Crystal & Symmetry & System & Method & Remark & Result \\
\hline
Cs3Ga2(AsO4)3 & Cm & - & r²SCAN & - & theoretical direct band gap 3.64 eV \\
BeZnP4 & P212121 & - & r2SCANh & - & mean atomic volume 18.0 Å³/atom \\
tetragonal N₄OTi₅ & #87 & - & r²SCAN & - & compression modulus 276 GPa \\
hexagonal OSSc₂ & #194 & - & r2SCAN+rVV10, for the best-conducting or the mean polarisation & above a zero of ε1 at 0.17 eV that is too damped to count & lowest plasmon excitation energy (polarization-averaged or polarized along the best-conducting direction) 3.06 eV \\
cubic Fe₄MnSb₄Ta₃ & #215 & - & r²SCAN & - & theoretical density 10.48 g/cm³; formation energy ΔEcp relative to the most competing phases 76 meV per atom; cohesive energy Ec 4.77 eV atom⁻¹ \\
monoclinic As₂Ga₁₂Te₁₃Zn & #8 & - & r2SCAN+rVV10 & - & net spin moment 0.00 μB per atom \\
orthorhombic Be₂GeN₄Si & #20 & - & r²SCAN & - & theoretical density 3.98 g/cm³; formation energy ΔEcp relative to the most competing phases 40 meV per atom; cohesive energy Ec 5.45 eV atom⁻¹ \\
CsRb3Ir4Ta4O24 & C2 & - & HSE & - & theoretical band-gap energy 1.70 eV \\
Cu2BeSnTe4 & I-4 & - & HSE06+D3 & - & heat of formation -0.24 eV atom⁻¹ \\
tetragonal GaIn & #123 & (100)-oriented surface & r2SCAN+rVV10 & - & work function 4.11 eV \\
rhombohedral Si₄Sn & #166 & temperature: 300 & Boltzmann equation in PET-MAD, on a structure that the potential relaxed and DFT didn't & - & average κL at 300 K (MLIP, BTE) 30.09 W/m·K; lattice thermal conductivity (LTC) along the highest-LTC direction, MLFF-based BTE, 300 K 39.33 W/m·K; lowest principal lattice thermal conductivity (LTC) at 300 K from a phonon BTE calculation with a machine learning potential (MLP) 11.61 W/m·K; lattice thermal conductivity anisotropy ratio κ_max/κ_min at 300 K (BTE, machine-learned potential) 3.39; average isotopically pure lattice thermal conductivity at 300 K (BTE, machine-learning potential) 32.65 W/m·K; mean relative phonon linewidth at 300 K (BTE, machine-learning potential) 0.36 % \\
trigonal CoGa₄N₅ & #156 & (112̄0)-oriented surface & r²SCAN & - & work function 4.95 eV \\